Calculated properties

[DFT (PBEsol)] BeRh2H2 (space group I4/mmm): density = 9.17 g/cm³, states at Fermi level = 0.33 per eV per atom
[r2SCAN+rVV10] CdRbF3 (space group Pm-3m): calculated band gap = 3.9 eV
[r2SCAN+rVV10] CsAg3Se2 (space group C2/m): energy of formation = -0.5 eV per atom
[HSE06 hybrid DFT] HBO2 (space group R3): calculated least direct gap = 8.66 eV
[r2SCAN meta-GGA] Cs2KBi (space group P63/mmc): volume = 54 Å³ per atom
[r2SCAN meta-GGA] Be2LiF5 (space group C222_1): electronic permittivity = 1.77
[r2SCAN meta-GGA] Ta2O5 (space group I4/mmm): static permittivity = 21 [expt.: Ta2O5 (β): static permittivity 24 (292 K, at 1 kHz)]
[r2SCAN meta-GGA] ZnSnB2O6 (space group R-3): volume = 10 Å³ per atom